| Formula | Space group | Theory | Lowest optical phonon at Γ (negative if imaginary) by PBEsol [cm⁻¹] | Highest phonon at Γ without the LO shift by PBEsol [cm⁻¹] | Lowest phonon among the waves that double the cell (negative if imaginary) by PBEsol [cm⁻¹] | Most imaginary phonon (negative, or 0 if there is none) by PBEsol [cm⁻¹] | Top of the phonon spectrum by PBEsol [cm⁻¹] |
|---|---|---|---|---|---|---|---|
| ScB12 | Fm-3m | PBEsol, harmonic | -65 | 1110 | 51 | -92 | 1110 |